Computed values

crystal & system & functional & remark & initial-state Mo 3d core-level shift (CLS) in binding energy vs. pristine bulk, mean over 2 atoms 4.0 Å from the defect centre [eV] & initial-state S 2p core-level shift (CLS) in binding energy vs. pristine bulk, mean over 2 atoms 4.1 Å from the defect centre [eV] \\
\hline
2H-molybdenum disulphide & V(S)-Ti(Mo), 2H polytype, experimental lattice constants, charge state 0 & r2SCAN & such values missed their lab check, which had only other elements; the ground state's spin is unsure & -0.23 & -0.09 \\